Simulation summary

SevenNet-0 (machine-learned potential) predicts that NbOSe [Cmmm, No. 65] has an energy of formation of -1.53 eV per atom.